Simulation summary

| formula | system | theory | remark | result |
|---|---|---|---|---|
| host Al-O bond close to the interface of an amorphous Al₂O₃ film on amorphous InGaZn₄O₇ | 1.3 Å into the amorphous Al2O3 from interface 2, total charge 0, reaction: among the atoms of Al-O + HF, a step that breaks Ga-O, In-O, Zn-F, Zn-O, O-Al, O-H, Al-O and Al-O and forms In-O, Zn-O, O-Al, O-H, O-Al, Al-O, Al-F and Al-F | r2SCAN meta-GGA | one path at one site in one model; a more direct path may be much lower; more than one step, with one saddle converged; not checked against measurements | Ea,fwd 1.78 eV; backward barrier 1.37 eV |
| gaseous trichloro(propyl)silane (Si(nPr)Cl3) | C atom (bonded to 2 H, C and Si), isolated molecule | r2SCAN ΔSCF on r2SCAN+rVV10 geometries | - | vacuum-referenced C 1s core-level binding energy calibrated against one experimental peak 290.61 eV; C 1s CLS relative to C coordinated to 4 H in an isolated CH₄ molecule -0.23 eV; initial-state contribution to the C 1s core-level shift relative to C bonded to 4 H in gas-phase CH₄ 0.98 eV; final-state contribution to the C 1s core-level shift relative to C bonded to 4 H in gas-phase CH₄ -1.21 eV |